Simulation summary

compound, space group, functional, magnetic moment [μB/atom]
Ba3Sr4Ag4, "Immm, no. 71", DFT (r2SCAN), 0.0